Simulation summary

| Formula | Symmetry | Theory | Remark | Enthalpy of formation [eV atom⁻¹] |
|---|---|---|---|---|
| Cu2BeSiSe4 | I-42m | PBEsol | - | -0.38 |
| Al2Ta8SiGe | P422 | r2SCAN | - | -0.37 |
| Ga2Mg2S2Se3 | P-3m1 | rVV10 | - | -1.00 |
| InCuNi2 | I4/mmm | r2SCAN | - | -0.06 |
| Al2In2AsBi3 | Pmm2 | N12 | - | 0.11 |
| Pb3CdTeSSe2 | Amm2 | PBEsol | - | -0.43 |
| PbLiCsF6 | P312 | SevenNet-l3i5 (machine-learned potential) | - | -2.48 |
| ZrRuZnIn | F-43m | MS2 | doubtful: it includes the strain energy of another functional's geometry | -0.27 |